First-principles data

| Compound | System | Functional | Remark | Decadic logarithm of the rate per available site in 1/s, from the gas phase over the barrier, at 1 Torr and 600 °C | Decadic logarithm of the rate per available site in 1/s, from the gas phase over the barrier, at 1 Torr and 800 °C | Decadic logarithm of the rate per available site in 1/s, from the gas phase over the barrier, at 1 Torr and 1000 °C | log10 of the rate constant in s⁻¹ from the adsorbed state at 400 °C | log10 of the rate constant in s⁻¹ from the adsorbed state at 600 °C | log10 of the rate constant in s⁻¹ from the adsorbed state at 800 °C |
|---|---|---|---|---|---|---|---|---|---|
| otherwise H-covered Si(001)-2×1 with rebonded SB steps | reaction NH3(g) → NH2* + H* (dissociative adsorption) at the two atoms of the upper terrace's last dimer (bare Si and bare Si), 4.73 nm² cell | transition-state theory on HSE06-D3(BJ)//r2SCAN+rVV10 with a ωB97M-V cluster correction | r2SCAN+rVV10 missed its lab check on barriers | 4.8 | 4.4 | 4.2 | 7.3 | 8.6 | 9.4 |